{"formula": "BaSc4Al5 (101) surface", "sg": "#123", "case": "13.6 Å film", "xc": "r²SCAN", "work function [eV]": 3.20}